| crystal | system | method | remark | result |
|---|---|---|---|---|
| amorphous SiO2 film surface with an areal OH density of 4.1/nm² | reaction [CH3O3S]* + Ru(tmm)(CO)3 → [CH3O3S]Ru(tmm)(CO)2* + CO (Ru(tmm)(CO)3 = tricarbonyl(trimethylenemethane)ruthenium) at a full inhibitor layer of methanesulfonic acid (bound by MeSO3H + OH* → CH3SO3* + H2O; 3.4 per nm²), cell footprint 1.45 nm², gas pressure set to 10 Pa | transition-state theory on ωB97M-V//r2SCAN+rVV10 | not checked against measurements; from a constrained structure, not a true saddle; one patch of a glass that a learned potential made; the slab has a lower form; with estimated vibrations | Arrhenius activation energy of the reaction from the adsorbed state (250 °C) 2.26 eV; log10 of the rate constant of the reaction from the adsorbed state in s⁻¹ (250 °C) -9.8; log10 of the reverse rate constant in s⁻¹ (250 °C) 7.5; log10 of the reaction probability per collision (250 °C) -21.5 |
| bare Cu(111) | reaction Ru(dmbd)(CO)3 → Ru(dmbd)(CO)2* + CO* (Ru(dmbd)(CO)3 = tricarbonyl(2,3-dimethylbutadiene)ruthenium) at a full inhibitor layer of pyridine (bound by pyridine → C5H4N* + ½ H2; 4.7 per nm²), less one molecule per cell,, 1.48 nm² cell, gas at 10 Pa | transition-state theory on optB88-vdW//r2SCAN+rVV10 | not checked against measurements; an unconfirmed saddle; with estimated vibrations | Arrhenius activation energy of the reaction from the adsorbed state (250 °C) 2.08 eV; log10 of the rate constant of the reaction from the adsorbed state in s⁻¹ (250 °C) -9.0; log10 of the reverse rate constant in s⁻¹ (250 °C) 0.5; log10 of the forward rate per site in s⁻¹, ignoring the reverse reaction (250 °C) -14.0 |
| amorphous Si3N4 with 4.3 NH2 and 4.3 NH per nm² | reaction [C5H7O2]* + TiCl4 → Cl* + [C5H7O2]TiCl3 at a full inhibitor layer of acetylacetone (enol) (bound by Hacac + NH2* → C5H7O2* + NH3; 3.4 per nm²), 1.16 nm² cell, gas at 10 Pa | transition-state theory on r2SCAN+rVV10 | not checked against measurements; a higher saddle may lie on the way; its edge-sharing tetrahedra may be unusually reactive; one patch of a glass that a learned potential made; the slab has a lower form; with estimated vibrations | Arrhenius activation energy of the reaction from the adsorbed state (250 °C) 3.56 eV; log10 of the prefactor of the reaction from the adsorbed state in s⁻¹ (250 °C) 13.1; log10 of the rate constant of the reaction from the adsorbed state in s⁻¹ (250 °C) -21.2; log10 of the reverse rate constant in s⁻¹ (250 °C) -22.8; log10 of the reaction probability per collision (250 °C) -29.0 |
| Si(100)-(2×1), with one H on each dimer atom | reaction Ru(dmbd)(CO)3 → Ru(dmbd)(CO)2* + CO (Ru(dmbd)(CO)3 = tricarbonyl(2,3-dimethylbutadiene)ruthenium), 1.18 nm² cell, gas at 10 Pa | transition-state theory on ωB97M-V//r2SCAN+rVV10 | r2SCAN+rVV10 missed its lab check on sticking probabilities; with estimated vibrations | Arrhenius activation energy of the reaction from the adsorbed state (250 °C) 1.53 eV; log10 of the rate constant of the reaction from the adsorbed state in s⁻¹ (250 °C) -0.8; log10 of the reverse rate constant in s⁻¹ (250 °C) 2.6; log10 of the reaction probability per collision (250 °C) -13.2 |